Relaxed structures from a DFT study of these cases:
- a 2-atom Ag cluster on bare CoSi2(111), ending in a Si-Co-Si trilayer
- a single Ag adatom on bare CoSi2(111), ending in a Si-Co-Si trilayer
- a 3-atom Ag cluster on bare CoSi2(111), ending in a Si-Co-Si trilayer
- a 4-atom Ag cluster on bare CoSi2(111), ending in a Si-Co-Si trilayer
- a 5-atom Ag cluster on bare CoSi2(111), ending in a Si-Co-Si trilayer
- a 6-atom Ag cluster on bare CoSi2(111), ending in a Si-Co-Si trilayer

They can include metastable forms and reference structures, such as a clean host or a free molecule. Learned potentials proposed many of the starting structures, and made any amorphous part.

A slab (Ag4Co27Si54), relaxed in RPBE with the first 27 atoms held:
85
Lattice="11.2586 0 0 -5.6293 9.7502 0 0 0 26.1" pbc="T T F"
Si 0 0 2
Si 3.753 0 2
Si 7.506 0 2
Si -1.876 3.25 2
Si 1.876 3.25 2
Si 5.629 3.25 2
Si -3.753 6.5 2
Si 0 6.5 2
Si 3.753 6.5 2
Co 0 2.167 2.766
Co 3.753 2.167 2.766
Co 7.506 2.167 2.766
Co -1.876 5.417 2.766
Co 1.876 5.417 2.766
Co 5.629 5.417 2.766
Co -3.753 8.667 2.766
Co 0 8.667 2.766
Co 3.753 8.667 2.766
Si 1.876 1.083 3.532
Si 5.629 1.083 3.532
Si 9.382 1.083 3.532
Si 0 4.333 3.532
Si 3.753 4.333 3.532
Si 7.506 4.333 3.532
Si -1.876 7.584 3.532
Si 1.876 7.584 3.532
Si 5.629 7.584 3.532
Si 0 2.168 5.062
Si 3.753 2.166 5.06
Si 7.505 2.167 5.061
Si -1.875 5.416 5.062
Si 1.876 5.416 5.062
Si 5.629 5.414 5.064
Si -3.751 8.668 5.064
Si 0 8.668 5.061
Si 3.751 8.668 5.065
Co 1.878 1.087 5.927
Co 5.629 1.084 5.919
Co 9.381 1.087 5.926
Co 0 4.333 5.931
Co 3.75 4.33 5.927
Co 7.508 4.331 5.927
Co -1.873 7.583 5.927
Co 1.873 7.583 5.926
Co 5.63 7.582 5.925
Si 0 0.004 6.766
Si 3.753 0 6.779
Si 7.505 0 6.778
Si -1.873 3.252 6.788
Si 1.873 3.252 6.788
Si 5.629 3.25 6.78
Si -3.748 6.497 6.769
Si 0 6.496 6.788
Si 3.749 6.497 6.767
Si 5.63 7.582 8.247
Si 1.878 1.097 8.262
Si 5.629 1.084 8.255
Si 9.381 1.097 8.262
Si 0 4.333 8.268
Si 3.741 4.325 8.263
Si 7.517 4.326 8.263
Si -1.864 7.577 8.263
Si 1.864 7.577 8.262
Co 0.001 0.003 9.117
Co 3.756 0.002 9.128
Co 7.502 0.002 9.126
Co 5.629 3.247 9.129
Co -3.749 6.497 9.124
Co 3.75 6.497 9.119
Co -1.874 3.251 9.151
Co 1.874 3.251 9.151
Co 0 6.498 9.151
Si 3.757 2.164 9.832
Si 7.502 2.164 9.831
Si 5.629 5.383 9.798
Si -3.723 8.684 9.796
Si 0 8.672 9.831
Si 3.721 8.684 9.791
Si -0.001 2.177 9.856
Si -1.865 5.41 9.853
Si 1.866 5.411 9.855
Ag 4.123 6.735 11.715
Ag 7.102 6.738 11.716
Ag 5.617 9.325 11.711
Ag 5.614 7.605 13.948

A slab (Ag5Co27Si54), relaxed in r2SCAN+rVV10 with the first 27 atoms held:
86
Lattice="11.2586 0 0 -5.6293 9.7502 0 0 0 26.1" pbc="T T F"
Si 0 0 2
Si 3.753 0 2
Si 7.506 0 2
Si -1.876 3.25 2
Si 1.876 3.25 2
Si 5.629 3.25 2
Si -3.753 6.5 2
Si 0 6.5 2
Si 3.753 6.5 2
Co 0 2.167 2.766
Co 3.753 2.167 2.766
Co 7.506 2.167 2.766
Co -1.876 5.417 2.766
Co 1.876 5.417 2.766
Co 5.629 5.417 2.766
Co -3.753 8.667 2.766
Co 0 8.667 2.766
Co 3.753 8.667 2.766
Si 1.876 1.083 3.532
Si 5.629 1.083 3.532
Si 9.382 1.083 3.532
Si 0 4.333 3.532
Si 3.753 4.333 3.532
Si 7.506 4.333 3.532
Si -1.876 7.584 3.532
Si 1.876 7.584 3.532
Si 5.629 7.584 3.532
Si -0.014 2.164 5.037
Si 3.758 2.163 5.04
Si 7.506 2.166 5.037
Si -1.887 5.421 5.033
Si 1.873 5.419 5.042
Si 5.635 5.415 5.04
Si -3.753 8.667 5.043
Si -0.009 8.674 5.033
Si 3.748 8.68 5.037
Co 1.866 1.086 5.837
Co -0.017 4.337 5.824
Co 3.753 4.333 5.848
Co -1.878 7.584 5.85
Co 1.865 7.596 5.824
Co 5.622 7.591 5.837
Co 5.633 1.081 5.86
Co 9.373 1.089 5.876
Co 7.509 4.332 5.86
Si 3.742 0.007 6.624
Si 11.251 0.004 6.647
Si 5.632 3.248 6.625
Si 1.865 3.25 6.606
Si -0.011 6.506 6.623
Si 3.747 6.51 6.606
Si 7.494 6.506 6.625
Si 7.499 0.009 6.658
Si 9.37 3.251 6.659
Si 1.861 1.089 8.122
Si -0.023 4.336 8.057
Si 3.767 4.325 8.118
Si -1.879 7.585 8.138
Si 1.863 7.602 8.057
Si 5.616 7.593 8.121
Si 5.638 1.076 8.152
Si 9.367 1.092 8.168
Si 7.516 4.329 8.152
Co 3.724 0.015 8.92
Co 1.834 3.253 8.912
Co 5.627 3.252 8.929
Co 3.729 6.535 8.912
Co 7.479 6.517 8.92
Co -1.848 3.275 9.006
Co 0.009 6.495 8.956
Co -5.628 9.749 8.962
Co 1.869 9.713 9.006
Si 1.894 5.407 9.448
Si -0.019 2.103 9.627
Si 3.752 2.151 9.574
Si 7.499 2.171 9.578
Si 5.642 5.425 9.574
Si -1.965 5.476 9.605
Si -3.76 8.671 9.565
Si -0.095 8.714 9.604
Si 3.798 8.714 9.627
Ag -0.087 4.41 10.949
Ag 1.766 7.62 10.95
Ag 2.505 3.405 11.443
Ag 3.934 5.88 11.444
Ag 1.614 5.569 12.893

A slab (Ag5Co27Si54), relaxed in r2SCAN+rVV10 with the first 27 atoms held:
86
Lattice="11.2586 0 0 -5.6293 9.7502 0 0 0 26.1" pbc="T T F"
Si 0 0 2
Si 3.753 0 2
Si 7.506 0 2
Si -1.876 3.25 2
Si 1.876 3.25 2
Si 5.629 3.25 2
Si -3.753 6.5 2
Si 0 6.5 2
Si 3.753 6.5 2
Co 0 2.167 2.766
Co 3.753 2.167 2.766
Co 7.506 2.167 2.766
Co -1.876 5.417 2.766
Co 1.876 5.417 2.766
Co 5.629 5.417 2.766
Co -3.753 8.667 2.766
Co 0 8.667 2.766
Co 3.753 8.667 2.766
Si 1.876 1.083 3.532
Si 5.629 1.083 3.532
Si 9.382 1.083 3.532
Si 0 4.333 3.532
Si 3.753 4.333 3.532
Si 7.506 4.333 3.532
Si -1.876 7.584 3.532
Si 1.876 7.584 3.532
Si 5.629 7.584 3.532
Si -0.004 2.167 5.042
Si 3.759 2.161 5.04
Si 7.496 2.166 5.033
Si -1.888 5.424 5.037
Si 1.873 5.43 5.04
Si 5.632 5.421 5.041
Si -3.753 8.658 5.037
Si 0.002 8.67 5.038
Si 3.744 8.663 5.033
Co 1.875 1.073 5.837
Co 9.367 1.08 5.821
Co -0.013 4.347 5.838
Co 3.756 4.341 5.83
Co 7.498 4.33 5.849
Co 5.618 7.587 5.848
Co 5.632 1.082 5.871
Co -1.876 7.588 5.856
Co 1.872 7.595 5.871
Si 3.753 0.001 6.64
Si 11.247 0 6.619
Si 1.873 3.255 6.583
Si 5.617 3.253 6.647
Si 9.37 3.253 6.618
Si -0.007 6.513 6.64
Si 3.743 6.501 6.648
Si 7.497 6.504 6.621
Si 7.494 0.003 6.667
Si 1.89 1.066 8.102
Si 9.359 1.08 8.051
Si 3.751 4.341 8.111
Si 7.494 4.328 8.14
Si -0.016 4.369 8.102
Si -1.873 7.594 8.147
Si 5.609 7.591 8.139
Si 5.634 1.081 8.165
Si 1.868 7.603 8.164
Co 11.214 0.013 8.938
Co 9.362 3.222 8.935
Co 1.876 3.26 8.861
Co 7.488 6.503 8.91
Co 3.741 0.012 8.961
Co 7.543 0.031 9.025
Co 5.599 3.261 8.958
Co -0.005 6.499 8.962
Co 3.737 6.484 8.961
Si 0.026 2.195 9.417
Si 3.736 2.185 9.605
Si 7.417 2.212 9.633
Si -1.924 5.45 9.577
Si 1.871 5.415 9.608
Si 5.621 5.426 9.573
Si -3.759 8.634 9.577
Si 3.735 8.588 9.633
Si -0.006 8.678 9.591
Ag 9.396 1.109 10.971
Ag 0.938 0.46 11.353
Ag 1.777 3.207 11.411
Ag -1.016 3.864 11.351
Ag -0.051 2.157 13.229

A slab (Ag5Co27Si54), relaxed in r2SCAN+rVV10 with the first 27 atoms held:
86
Lattice="11.2586 0 0 -5.6293 9.7502 0 0 0 26.1" pbc="T T F"
Si 0 0 2
Si 3.753 0 2
Si 7.506 0 2
Si -1.876 3.25 2
Si 1.876 3.25 2
Si 5.629 3.25 2
Si -3.753 6.5 2
Si 0 6.5 2
Si 3.753 6.5 2
Co 0 2.167 2.766
Co 3.753 2.167 2.766
Co 7.506 2.167 2.766
Co -1.876 5.417 2.766
Co 1.876 5.417 2.766
Co 5.629 5.417 2.766
Co -3.753 8.667 2.766
Co 0 8.667 2.766
Co 3.753 8.667 2.766
Si 1.876 1.083 3.532
Si 5.629 1.083 3.532
Si 9.382 1.083 3.532
Si 0 4.333 3.532
Si 3.753 4.333 3.532
Si 7.506 4.333 3.532
Si -1.876 7.584 3.532
Si 1.876 7.584 3.532
Si 5.629 7.584 3.532
Si -0.004 2.151 5.029
Si 3.749 2.171 5.027
Si 7.517 2.16 5.022
Si -1.881 5.405 5.039
Si 1.892 5.418 5.029
Si 5.628 5.411 5.023
Si -3.761 8.675 5.034
Si 0.017 8.668 5.036
Si 3.756 8.675 5.016
Co 5.635 1.087 5.821
Co 0.007 4.32 5.829
Co 5.619 7.587 5.827
Co 1.872 1.085 5.872
Co 9.382 1.073 5.867
Co 3.76 4.334 5.88
Co 7.5 4.319 5.864
Co -1.877 7.587 5.861
Co 1.902 7.592 5.864
Si 3.755 0.011 6.638
Si -1.868 3.246 6.649
Si 0.017 6.49 6.582
Si 7.496 6.492 6.606
Si -0.001 0 6.672
Si 7.506 0.002 6.676
Si 5.627 3.246 6.68
Si 1.88 3.252 6.667
Si 3.758 6.493 6.677
Si 5.63 1.09 8.047
Si 0.02 4.316 8.109
Si -1.88 7.588 8.148
Si 5.622 7.576 8.057
Si 1.874 1.093 8.162
Si 9.382 1.071 8.157
Si 3.765 4.334 8.172
Si 7.491 4.31 8.151
Si 1.919 7.589 8.15
Co 0.024 6.487 8.847
Co -1.849 3.25 8.948
Co 7.475 6.505 8.895
Co 3.795 0.029 8.952
Co 7.464 0.027 9.009
Co 5.639 3.192 9.02
Co 1.86 3.261 8.983
Co 3.789 6.519 9.017
Co 5.624 9.714 8.998
Si -1.857 5.381 9.52
Si 0.003 2.159 9.599
Si 3.687 2.226 9.635
Si 7.597 2.208 9.643
Si 5.626 5.329 9.626
Si 1.887 5.417 9.596
Si 0.031 8.6 9.578
Si -3.72 8.711 9.569
Si 3.677 8.715 9.644
Ag 5.649 1.115 10.863
Ag 5.606 7.591 10.867
Ag -0.318 6.508 11.393
Ag -3.179 6.401 11.477
Ag -1.899 8.874 11.462

A slab (Ag5Co27Si54), relaxed in r2SCAN+rVV10 with the first 27 atoms held:
86
Lattice="11.2586 0 0 -5.6293 9.7502 0 0 0 26.1" pbc="T T F"
Si 0 0 2
Si 3.753 0 2
Si 7.506 0 2
Si -1.876 3.25 2
Si 1.876 3.25 2
Si 5.629 3.25 2
Si -3.753 6.5 2
Si 0 6.5 2
Si 3.753 6.5 2
Co 0 2.167 2.766
Co 3.753 2.167 2.766
Co 7.506 2.167 2.766
Co -1.876 5.417 2.766
Co 1.876 5.417 2.766
Co 5.629 5.417 2.766
Co -3.753 8.667 2.766
Co 0 8.667 2.766
Co 3.753 8.667 2.766
Si 1.876 1.083 3.532
Si 5.629 1.083 3.532
Si 9.382 1.083 3.532
Si 0 4.333 3.532
Si 3.753 4.333 3.532
Si 7.506 4.333 3.532
Si -1.876 7.584 3.532
Si 1.876 7.584 3.532
Si 5.629 7.584 3.532
Si 0 2.176 5.02
Si 3.738 2.171 5.034
Si 7.521 2.171 5.034
Si -1.867 5.407 5.02
Si 1.868 5.407 5.02
Si 5.63 5.421 5.022
Si -3.763 8.667 5.029
Si 0 8.653 5.04
Si 3.763 8.667 5.029
Co 3.746 4.339 5.838
Co 7.513 4.339 5.838
Co -1.886 7.569 5.843
Co 1.886 7.569 5.843
Co 1.86 1.092 5.86
Co 5.629 1.087 5.858
Co 9.399 1.092 5.86
Co 0 4.326 5.869
Co 5.629 7.58 5.886
Si 5.629 3.26 6.623
Si -1.892 9.742 6.592
Si 1.892 9.742 6.592
Si -1.872 3.249 6.674
Si 1.872 3.249 6.674
Si -3.754 6.503 6.677
Si 0 6.501 6.651
Si 3.754 6.503 6.677
Si 5.629 9.747 6.675
Si 1.852 1.087 8.146
Si 5.63 1.096 8.144
Si 9.407 1.087 8.146
Si 3.755 4.34 8.072
Si 7.505 4.34 8.071
Si -1.897 7.561 8.123
Si 1.897 7.561 8.123
Si 0 4.328 8.158
Si 5.629 7.578 8.175
Co 5.63 3.287 8.941
Co 0 6.517 8.948
Co -1.89 9.734 8.866
Co 1.89 9.734 8.866
Co 0 -0.001 8.998
Co 1.898 3.265 9.007
Co 9.361 3.265 9.007
Co -3.727 6.471 9.02
Co 3.727 6.471 9.02
Si 0 8.634 9.522
Si 3.727 2.109 9.571
Si 7.532 2.109 9.571
Si 0 2.169 9.604
Si -1.789 5.458 9.641
Si 1.789 5.458 9.641
Si 5.629 5.516 9.629
Si -3.754 8.659 9.601
Si 3.754 8.659 9.601
Ag 3.71 4.356 10.887
Ag 7.548 4.356 10.887
Ag -1.478 9.719 11.403
Ag 1.476 9.72 11.403
Ag 5.628 2.338 11.475

A slab (Ag5Co27Si54), relaxed in r2SCAN+rVV10 with the first 27 atoms held:
86
Lattice="11.2586 0 0 -5.6293 9.7502 0 0 0 26.1" pbc="T T F"
Si 0 0 2
Si 3.753 0 2
Si 7.506 0 2
Si -1.876 3.25 2
Si 1.876 3.25 2
Si 5.629 3.25 2
Si -3.753 6.5 2
Si 0 6.5 2
Si 3.753 6.5 2
Co 0 2.167 2.766
Co 3.753 2.167 2.766
Co 7.506 2.167 2.766
Co -1.876 5.417 2.766
Co 1.876 5.417 2.766
Co 5.629 5.417 2.766
Co -3.753 8.667 2.766
Co 0 8.667 2.766
Co 3.753 8.667 2.766
Si 1.876 1.083 3.532
Si 5.629 1.083 3.532
Si 9.382 1.083 3.532
Si 0 4.333 3.532
Si 3.753 4.333 3.532
Si 7.506 4.333 3.532
Si -1.876 7.584 3.532
Si 1.876 7.584 3.532
Si 5.629 7.584 3.532
Si 0.001 2.156 5.032
Si 3.751 2.164 5.026
Si 7.509 2.159 5.026
Si -1.879 5.419 5.034
Si 1.881 5.421 5.035
Si 5.627 5.415 5.033
Si -3.751 8.669 5.029
Si 0.003 8.668 5.023
Si 3.749 8.668 5.029
Co 5.629 1.081 5.834
Co 0.002 4.329 5.835
Co 5.625 7.589 5.846
Co 1.881 1.08 5.87
Co 9.38 1.075 5.867
Co 3.753 4.328 5.864
Co 7.502 4.324 5.854
Co -1.87 7.594 5.856
Co 1.876 7.593 5.858
Si -3.753 6.505 6.627
Si 0.003 0 6.676
Si 3.75 0.001 6.683
Si 7.507 0 6.684
Si -1.87 3.246 6.653
Si 1.872 3.248 6.674
Si 5.625 3.248 6.667
Si 0.002 6.495 6.655
Si 3.754 6.502 6.655
Si 5.622 1.082 8.063
Si 0.01 4.325 8.118
Si 7.498 4.324 8.128
Si -1.869 7.609 8.146
Si 5.629 7.598 8.136
Si 1.886 1.075 8.166
Si 9.386 1.07 8.16
Si 3.749 4.321 8.159
Si 1.876 7.594 8.152
Co -3.752 6.502 8.907
Co 0.006 6.477 8.95
Co 3.751 6.504 8.949
Co 3.788 0.015 9.019
Co 7.47 0.017 9.014
Co 5.627 3.207 8.999
Co -1.857 3.253 8.955
Co 1.854 3.26 8.983
Co -5.626 9.747 8.985
Si 0.01 2.159 9.639
Si 7.58 2.177 9.629
Si -1.849 5.441 9.564
Si 1.88 5.423 9.609
Si 5.602 5.441 9.58
Si -3.749 8.661 9.641
Si 3.75 8.662 9.616
Si 3.652 2.199 9.675
Si 0.003 8.556 9.665
Ag 5.607 1.041 10.858
Ag 7.573 6.22 11.439
Ag 9.022 3.64 11.471
Ag 6.165 3.748 11.516
Ag 7.648 4.58 13.628

A slab (Ag5Co27Si54), relaxed in RPBE with the first 27 atoms held:
86
Lattice="11.2586 0 0 -5.6293 9.7502 0 0 0 26.1" pbc="T T F"
Si 0 0 2
Si 3.753 0 2
Si 7.506 0 2
Si -1.876 3.25 2
Si 1.876 3.25 2
Si 5.629 3.25 2
Si -3.753 6.5 2
Si 0 6.5 2
Si 3.753 6.5 2
Co 0 2.167 2.766
Co 3.753 2.167 2.766
Co 7.506 2.167 2.766
Co -1.876 5.417 2.766
Co 1.876 5.417 2.766
Co 5.629 5.417 2.766
Co -3.753 8.667 2.766
Co 0 8.667 2.766
Co 3.753 8.667 2.766
Si 1.876 1.083 3.532
Si 5.629 1.083 3.532
Si 9.382 1.083 3.532
Si 0 4.333 3.532
Si 3.753 4.333 3.532
Si 7.506 4.333 3.532
Si -1.876 7.584 3.532
Si 1.876 7.584 3.532
Si 5.629 7.584 3.532
Si 3.755 8.676 5.045
Si -0.005 2.154 5.055
Si 3.744 2.173 5.058
Si 7.512 2.162 5.052
Si -1.882 5.409 5.074
Si 1.888 5.421 5.06
Si 5.627 5.412 5.056
Si -3.761 8.678 5.067
Si 0.013 8.666 5.07
Co 1.87 1.088 5.949
Co 5.628 1.089 5.893
Co 9.379 1.075 5.938
Co 0.008 4.323 5.899
Co 7.498 4.32 5.939
Co -1.88 7.591 5.944
Co 1.9 7.594 5.939
Co 5.619 7.587 5.901
Co 3.756 4.335 5.957
Si 0.015 6.492 6.701
Si 7.494 6.494 6.723
Si 3.751 0.013 6.756
Si 7.5 0.006 6.778
Si 11.255 0.001 6.776
Si -1.868 3.249 6.755
Si 5.624 3.248 6.784
Si 1.878 3.255 6.779
Si 3.757 6.496 6.782
Si 5.622 1.092 8.165
Si 0.018 4.323 8.216
Si 5.62 7.579 8.177
Si 1.869 1.095 8.28
Si 9.377 1.076 8.268
Si 3.761 4.338 8.291
Si 7.488 4.314 8.266
Si -1.882 7.594 8.274
Si 1.912 7.594 8.265
Co 0.022 6.49 9.02
Co 3.794 0.038 9.139
Co -1.847 3.255 9.102
Co 1.853 3.267 9.146
Co 7.471 6.508 9.073
Co 7.451 0.038 9.166
Co 5.635 3.189 9.183
Co 3.788 6.525 9.18
Co 5.616 9.716 9.158
Si -1.861 5.389 9.707
Si -0.001 2.157 9.79
Si 3.677 2.239 9.836
Si 7.604 2.219 9.83
Si 5.62 5.328 9.817
Si 1.892 5.421 9.794
Si 0.022 8.6 9.781
Si -3.723 8.714 9.758
Si 3.663 8.724 9.822
Ag 5.668 1.141 11.136
Ag 5.574 7.611 11.141
Ag -0.257 6.477 11.653
Ag -3.187 6.303 11.769
Ag -1.944 8.865 11.751

A slab (Ag5Co27Si54), relaxed in RPBE with the first 27 atoms held:
86
Lattice="11.2586 0 0 -5.6293 9.7502 0 0 0 26.1" pbc="T T F"
Si 0 0 2
Si 3.753 0 2
Si 7.506 0 2
Si -1.876 3.25 2
Si 1.876 3.25 2
Si 5.629 3.25 2
Si -3.753 6.5 2
Si 0 6.5 2
Si 3.753 6.5 2
Co 0 2.167 2.766
Co 3.753 2.167 2.766
Co 7.506 2.167 2.766
Co -1.876 5.417 2.766
Co 1.876 5.417 2.766
Co 5.629 5.417 2.766
Co -3.753 8.667 2.766
Co 0 8.667 2.766
Co 3.753 8.667 2.766
Si 1.876 1.083 3.532
Si 5.629 1.083 3.532
Si 9.382 1.083 3.532
Si 0 4.333 3.532
Si 3.753 4.333 3.532
Si 7.506 4.333 3.532
Si -1.876 7.584 3.532
Si 1.876 7.584 3.532
Si 5.629 7.584 3.532
Si -0.001 2.156 5.061
Si 3.749 2.167 5.057
Si 7.51 2.164 5.058
Si -1.883 5.418 5.065
Si 1.88 5.42 5.065
Si 5.629 5.415 5.063
Si -3.752 8.669 5.059
Si 0.001 8.67 5.056
Si 3.751 8.669 5.058
Co 1.879 1.081 5.94
Co 5.629 1.087 5.91
Co 9.38 1.079 5.943
Co -0.001 4.326 5.907
Co 3.755 4.329 5.942
Co 7.501 4.325 5.941
Co -1.872 7.592 5.93
Co 1.876 7.593 5.927
Co 5.626 7.588 5.921
Si 0.003 0.001 6.786
Si 3.75 0.003 6.786
Si 7.505 0.002 6.79
Si -1.872 3.247 6.777
Si 1.872 3.248 6.784
Si 5.624 3.251 6.788
Si -3.754 6.505 6.752
Si 0.002 6.493 6.764
Si 3.753 6.502 6.771
Si 5.62 1.085 8.189
Si 0.007 4.322 8.23
Si 1.886 1.077 8.277
Si 9.383 1.071 8.279
Si 3.749 4.323 8.279
Si 7.496 4.323 8.265
Si -1.871 7.607 8.261
Si 1.876 7.595 8.262
Si 5.628 7.599 8.251
Co -1.856 3.253 9.139
Co 1.851 3.261 9.144
Co -3.754 6.503 9.089
Co 0.007 6.471 9.104
Co 3.749 6.507 9.114
Co -5.626 9.749 9.149
Co 3.79 0.017 9.18
Co 7.464 0.018 9.177
Co 5.625 3.204 9.195
Si 0.016 2.154 9.841
Si 7.579 2.174 9.835
Si -1.849 5.445 9.764
Si 1.882 5.426 9.809
Si 5.598 5.444 9.778
Si 0.002 8.546 9.848
Si -3.748 8.673 9.833
Si 3.746 8.665 9.809
Si 3.644 2.196 9.87
Ag 5.596 1.004 11.138
Ag 9.081 3.613 11.733
Ag 7.602 6.312 11.697
Ag 6.139 3.788 11.794
Ag 7.692 4.622 13.973

A slab (Ag6Co27Si54), relaxed in r2SCAN+rVV10 with the first 27 atoms held:
87
Lattice="11.2586 0 0 -5.6293 9.7502 0 0 0 26.1" pbc="T T F"
Si 0 0 2
Si 3.753 0 2
Si 7.506 0 2
Si -1.876 3.25 2
Si 1.876 3.25 2
Si 5.629 3.25 2
Si -3.753 6.5 2
Si 0 6.5 2
Si 3.753 6.5 2
Co 0 2.167 2.766
Co 3.753 2.167 2.766
Co 7.506 2.167 2.766
Co -1.876 5.417 2.766
Co 1.876 5.417 2.766
Co 5.629 5.417 2.766
Co -3.753 8.667 2.766
Co 0 8.667 2.766
Co 3.753 8.667 2.766
Si 1.876 1.083 3.532
Si 5.629 1.083 3.532
Si 9.382 1.083 3.532
Si 0 4.333 3.532
Si 3.753 4.333 3.532
Si 7.506 4.333 3.532
Si -1.876 7.584 3.532
Si 1.876 7.584 3.532
Si 5.629 7.584 3.532
Si 3.766 2.169 5.039
Si 7.491 2.169 5.04
Si -1.891 5.424 5.036
Si 1.89 5.424 5.036
Si 5.629 5.423 5.029
Si -3.758 8.652 5.033
Si -0.001 8.67 5.029
Si 3.756 8.652 5.033
Si 0 2.161 5.054
Co 1.885 1.072 5.835
Co 9.367 1.071 5.836
Co -0.003 4.35 5.847
Co -1.882 7.586 5.838
Co 1.874 7.587 5.839
Co 5.626 1.08 5.876
Co 3.764 4.347 5.851
Co 7.488 4.347 5.851
Co 5.626 7.572 5.864
Si 3.752 0.001 6.646
Si 7.493 0.003 6.648
Si 1.882 3.251 6.558
Si 5.622 3.253 6.641
Si 9.364 3.25 6.559
Si -0.008 6.518 6.617
Si 5.623 9.749 6.593
Si 3.747 6.505 6.652
Si 7.497 6.505 6.652
Si 1.91 1.061 8.106
Si 9.344 1.062 8.106
Si 3.777 4.344 8.132
Si 7.475 4.344 8.132
Si -0.003 4.38 8.118
Si -1.873 7.588 8.069
Si 1.866 7.588 8.069
Si 5.626 7.567 8.148
Si 5.626 1.08 8.161
Co 1.884 3.243 8.839
Co 9.363 3.243 8.84
Co -0.005 0.008 8.888
Co 5.623 3.251 8.969
Co -3.738 6.519 8.998
Co -0.005 6.542 8.977
Co 3.725 6.52 9
Co -1.904 9.727 9.003
Co 1.894 9.728 9.006
Si -0.009 2.179 9.379
Si 3.742 2.173 9.573
Si 7.496 2.174 9.575
Si -1.919 5.349 9.565
Si 1.899 5.348 9.564
Si 5.62 5.416 9.58
Si -3.825 8.704 9.603
Si 3.81 8.706 9.604
Si -0.008 8.776 9.612
Ag -1.915 7.594 10.874
Ag 1.898 7.593 10.874
Ag -0.013 0.551 11.391
Ag -1.451 3.083 11.404
Ag 1.429 3.085 11.401
Ag -0.011 5.506 11.469

A slab (Ag6Co27Si54), relaxed in r2SCAN+rVV10 with the first 27 atoms held:
87
Lattice="11.2586 0 0 -5.6293 9.7502 0 0 0 26.1" pbc="T T F"
Si 0 0 2
Si 3.753 0 2
Si 7.506 0 2
Si -1.876 3.25 2
Si 1.876 3.25 2
Si 5.629 3.25 2
Si -3.753 6.5 2
Si 0 6.5 2
Si 3.753 6.5 2
Co 0 2.167 2.766
Co 3.753 2.167 2.766
Co 7.506 2.167 2.766
Co -1.876 5.417 2.766
Co 1.876 5.417 2.766
Co 5.629 5.417 2.766
Co -3.753 8.667 2.766
Co 0 8.667 2.766
Co 3.753 8.667 2.766
Si 1.876 1.083 3.532
Si 5.629 1.083 3.532
Si 9.382 1.083 3.532
Si 0 4.333 3.532
Si 3.753 4.333 3.532
Si 7.506 4.333 3.532
Si -1.876 7.584 3.532
Si 1.876 7.584 3.532
Si 5.629 7.584 3.532
Si 0.002 2.165 5.047
Si 3.755 2.17 5.035
Si 7.498 2.171 5.037
Si -1.884 5.422 5.037
Si 1.884 5.424 5.04
Si 5.629 5.417 5.036
Si -3.755 8.663 5.035
Si 0.002 8.666 5.029
Si 3.75 8.656 5.04
Co 5.623 1.081 5.838
Co 9.369 1.079 5.835
Co -0.003 4.347 5.835
Co -1.878 7.59 5.838
Co 1.884 1.079 5.854
Co 3.759 4.337 5.853
Co 7.495 4.34 5.858
Co 1.867 7.589 5.871
Co 5.63 7.577 5.854
Si 3.75 0.002 6.645
Si 11.245 0.001 6.61
Si 1.87 3.261 6.61
Si 5.622 3.254 6.649
Si 9.379 3.252 6.61
Si 3.745 6.505 6.642
Si 7.499 6.504 6.649
Si 7.501 0.002 6.654
Si -0.004 6.503 6.654
Si 1.885 1.078 8.125
Si 5.622 1.077 8.069
Si 9.357 1.073 8.115
Si 3.758 4.348 8.14
Si 7.492 4.341 8.146
Si -0.003 4.36 8.115
Si -1.875 7.592 8.069
Si 5.62 7.572 8.141
Si 1.869 7.588 8.16
Co 11.237 0.005 8.91
Co -1.868 3.245 8.904
Co 1.861 3.265 8.91
Co 7.49 0.034 9
Co 5.626 3.225 8.981
Co -3.733 6.516 8.982
Co -0.037 6.497 9
Co 3.743 6.506 8.963
Co -1.853 9.736 9.018
Si -0.042 2.191 9.515
Si 3.708 2.227 9.576
Si 7.58 2.229 9.604
Si -1.893 5.322 9.604
Si 1.863 5.424 9.6
Si 5.621 5.422 9.575
Si 0.088 8.616 9.632
Si -3.828 8.675 9.576
Si 3.74 8.675 9.599
Ag 5.68 1.123 10.867
Ag -1.886 7.522 10.866
Ag 0.168 0.339 11.437
Ag 1.667 2.939 11.437
Ag 2.996 0.44 11.539
Ag 1.499 1.304 13.619
